crystal & space group & functional & result \\
\hline
orthorhombic AgScSnSeS$_2$ & Cmcm & r2SCAN + spin-orbit coupling & spin-splitting energy ΔE (VB) 0.00 meV; VB spin-splitting coefficient α 0.00 eV Å; spin-orbit-induced spin splitting in the conduction band 0.00 meV; k-linear conduction-band spin-splitting coefficient 0.00 eV Å \\
orthorhombic Ti$_2$TaP & Cmcm & r²SCAN & stiffness matrix element C$_{11}$ 294 GPa; stiffness matrix element C$_{12}$ 97.0 GPa; stiffness matrix element C$_{13}$ 142 GPa; stiffness matrix element C$_{22}$ 330 GPa; stiffness matrix element C$_{23}$ 125 GPa; stiffness matrix element C$_{33}$ 286 GPa \\
triclinic NaMo$_2$O$_2$(PO$_4$)(P$_2$O$_7$) & P$\bar{1}$ & r2SCAN+U & largest spin magnetic moment in an atom-centered sphere 0.44 Bohr magnetons \\
triclinic KHg$_2$F$_8$ & P$\bar{1}$ & HSE & magnitude of the largest Hg magnetic moment within atomic spheres 0.18 Bohr magnetons; magnitude of the largest F magnetic moment within atomic spheres 0.10 Bohr magnetons \\